DFT results

Within ωB97X-D3(BJ), gaseous YHEt2⁻ (doublet, rearranged, anion of: diethylhydridoyttrium) is found to have a zero-point energy of 3.504 eV. Within ωB97X-D3(BJ), gaseous InMe2(NH3)⁻ (singlet, in loosely held pieces, anion of: amminedimethylindium) is found to have a zero-point energy of 2.814 eV. Within ωB97X-D3(BJ), gaseous Sn(OtBu)2 (name: bis(tert-butoxo)tin) is found to have a zero-point energy of 6.862 eV. gaseous IrH3⁺ (doublet, cation of: iridium trihydride) was studied in ωB97X-D3(BJ), where its zero-point energy equals 0.591 eV. Within ωB97X-D3(BJ), gaseous GeCl2(OH)2 (name: dichlorodihydroxygermane) is found to have a zero-point energy of 0.834 eV, a lowest harmonic wavenumber of 110 cm-1 and a highest harmonic wavenumber of 3894 cm-1. gaseous Mg(OAc)⁺ (singlet, cation of: (acetato)magnesium) was studied in ωB97X-D3(BJ), where its zero-point energy equals 1.422 eV, its lowest harmonic wavenumber equals 64 cm-1 and its highest harmonic wavenumber equals 3212 cm-1. Within ωB97X-D3(BJ), gaseous AlH(OiPr)⁻ (singlet, anion of: hydrido(isopropoxo)aluminium) is found to have a zero-point energy of 2.795 eV. Within ωB97X-D3(BJ), gaseous RhCp(NH3) (name: ammine(cyclopentadienyl)rhodium) is found to have a zero-point energy of 3.309 eV. gaseous SiMe2Cl⁻ (singlet, anion of: chlorodimethylsilicon) was studied in ωB97X-D3(BJ), where its zero-point energy equals 2.006 eV. Within ωB97X-D3(BJ), gaseous Ru(CO)(PF3) (name: carbonyl(trifluorophosphine)ruthenium) (remark: a ground state's spin is unsure) is found to have a zero-point energy of 0.527 eV, a lowest harmonic wavenumber of 35 cm-1 and a highest harmonic wavenumber of 2061 cm-1. Within ωB97X-D3(BJ), gaseous SiF2Br2⁺ (doublet, cation of: dibromodifluorosilane) is found to have a zero-point energy of 0.239 eV, a lowest harmonic wavenumber of 139 cm-1 and a highest harmonic wavenumber of 1095 cm-1. Within ωB97X-D3(BJ), gaseous MgI (name: magnesium monoiodide) is found to have a zero-point energy of 0.021 eV and a harmonic wavenumber of 343 cm-1.